First-principles data

compound, symmetry, case, method, surface energy γ [J/m²]
CsCl-type calcium monotelluride, -, (100) surface, r²SCAN, 0.14
C10 F14 N1 Na1, P-1, (010) surface, r²SCAN, 0.03
Bi2 Cu1 O12 Se4, P21/c, (100) surface, r²SCAN, 0.38
B1 Co1 W1, Pnma, "(210) surface, non-spin-polarized", r²SCAN, 3.41
Bi2 Sb2 Te3, R-3m, (10-17) surface, r2SCAN+rVV10, 0.43
Ba2 La1 O6 Sb1, R-3, (10-14) surface, r²SCAN, 1.02
hexagonal barium titanium selenide, -, (21-30) surface, r2SCAN+rVV10, 0.48
In1 Ni4 Sc1, F-43m, "(111) surface, non-spin-polarized", r2SCAN+rVV10, 2.15